Calculations on Cs$_{4}$Ni$_{2}$Te$_{5}$S (space group P1) (gap: HSE06, wavelength: 589, thickness: 500) with r2SCAN with spin-orbit coupling, by independent particles and with the shift to HSE06's gap yield a variation of the optical absorption onset with polarisation (SOC included) of 0.16 eV, a solar cell efficiency limit η$_{max}$ at 500 nm absorber thickness including spin-orbit interaction of 30.2 % and an IPA optical dielectric constant including spin-orbit interaction of 7.14.